Calculated properties

With optB86b-vdW, we obtain for Ru substituting for Zr (site 1 of 4) in Zr5Te6 (P-3m1) (1 in 15) a density of states within about 0.4 eV of the Fermi level of 0.699 states/eV per atom.

With DFT-LDA, we obtain for Ag2HgSnSe2Te2 (C2) a calculated gap between filled and empty levels of 0.027 eV.

With r²SCAN+D3(BJ)-ATM, we obtain for a Ta-on-Zr substitution (Ta(Zr)) (15-fold site) in magnesium zirconium nitride MgZr3N (Cmcm) (1/18 substitution) a substitution energy of 0.89 eV.

With DFT (PBEsol), we obtain for the (010) surface of Ba2HfOS3 (Immm) (7.5 Å film) an ionization energy of 3.94 eV.

Calculations on the (100) surface of La2Pd2Sn (P4/mbm) (3.9 Å film) with DFT (PBEsol) yield a surface energy of 1.23 J/m2.

Calculations on a Sc-on-Au substitution (Sc(Au)) in L12 Au3Cu (1/24 substitution) with N12 yield a density of states within about 0.4 eV of the Fermi level of 0.324 states/eV per atom.

Calculations on the Ta-Ni compound TaNi3 (Pm-3n) with HSE06 hybrid DFT yield a density of states within about 0.4 eV of the Fermi level of 0.524 states/eV per atom.

With r2SCAN meta-GGA, we obtain for the Ta-Ni compound TaNi5 (C2/m) a density of states within about 0.2 eV of the Fermi level of 0.782 states/eV per atom.